{"formula": "RbPO3", "sg": "Cmcm", "xc": "r2SCAN", "electric field gradient V_zz at Rb [×10²¹ V/m²]": -4.95, "Rb quadrupolar asymmetry parameter η_Q": 0.56, "abs(C_Q) for Rb [MHz]": 16.0, "highest ν_NQR(Rb) [MHz]": 8.40, "electric field gradient V_zz at P [×10²¹ V/m²]": -9.17, "P quadrupolar asymmetry parameter η_Q": 0.54}
{"formula": "Bi2CdSrRb2", "sg": "Pmc21", "xc": "r²SCAN+rVV10", "electric field gradient V_zz at Sr [×10²¹ V/m²]": 1.80, "Sr quadrupolar asymmetry parameter η_Q": 0.18, "abs(C_Q) for Sr [MHz]": 13.3, "highest ν_NQR(Sr) [MHz]": 2.21, "electric field gradient V_zz at Cd [×10²¹ V/m²]": -3.70, "Cd quadrupolar asymmetry parameter η_Q": 0.96}
{"formula": "CrRb2BrCl3", "sg": "Aea2", "xc": "r²SCAN+U+rVV10", "electric field gradient V_zz at Cr [×10²¹ V/m²]": -5.10, "Cr quadrupolar asymmetry parameter η_Q": 0.16, "abs(C_Q) for Cr [MHz]": 18.5, "highest ν_NQR(Cr) [MHz]": 9.29, "electric field gradient V_zz at Br [×10²¹ V/m²]": 14.4, "Br quadrupolar asymmetry parameter η_Q": 0.13}
{"formula": "AuAgSe4", "sg": "P21/m", "xc": "r²SCAN+rVV10", "electric field gradient V_zz at Ag [×10²¹ V/m²]": -8.47, "Ag quadrupolar asymmetry parameter η_Q": 0.19}